First-principles data

## LaCoGe in P4/nmm
PBEsol results
remark: the magnetic order is undecided
net magnetization: 0.1 μB/atom

## LiRh$_{6}$In$_{5}$ in P2/m
r2SCAN results
net magnetization: 0.0 μB/atom

## Sc$_{37}$Si$_{30}$S$_{7}$ in Cmmm
r2SCAN results
net magnetization: 0.0 μB/atom

## Tl$_{2}$GeO$_{3}$ in P6$_{3}$/m
r2SCAN results
net magnetization: 0.0 μB/atom

## BaThAl in R-3m
r2SCAN+rVV10 results
net magnetization: 0.0 μB/atom

## Li$_{3}$Mg$_{22}$TiGe$_{13}$ in R3
r2SCAN results
net magnetization: 0.0 μB/atom

## CaMg3O4 in R-3m
r2SCAN results
net magnetization: 0.0 μB/atom

## CuP$_{3}$ in I-42d
r2SCAN results
net magnetization: 0.0 μB/atom

## Sc$_{10}$Mg$_{5}$B$_{12}$F$_{3}$ in P31m
r2SCAN results
remark: the magnetic order is undecided
net magnetization: 0.0 μB/atom

## Re$_{6}$C$_{2}$N in Cmcm
r2SCAN results
net magnetization: 0.0 μB/atom

## ZrIr$_{2}$Zn in P4/mmm
HSEsol results
net magnetization: 0.0 μB/atom

## Mg$_{2}$FeTi$_{3}$N$_{6}$ in C2/m
r2SCAN results
net magnetization: 0.0 μB/atom

## Al$_{2}$GeTe$_{2}$ in P3m1
r2SCAN+rVV10 results
net magnetization: 0.0 μB/atom

## SrMg2Rh2 in I4/mmm
r2SCAN results
net magnetization: 0.0 μB/atom

## trigonal AlMnO₇Re in P-3, no. 147
r2SCAN+U+rVV10 results
remark: the magnetic order is undecided
net magnetization: 0.3 μB/atom

## In$_{16}$OsMo$_{7}$O$_{48}$ in Cmmm
r2SCANh results
net magnetization: 0.0 μB/atom